Simulation summary

When InGa3N3Sb (Cm) (on the lattice of InAl3N3Sb) is calculated with HSE12s, the theoretical bandgap energy is 0.00 eV.
We ran MVS on tetragonal FeIr<sub>2</sub>Zn (P4/mmm) and found that its net magnetization is 0.01 μ_B/atom.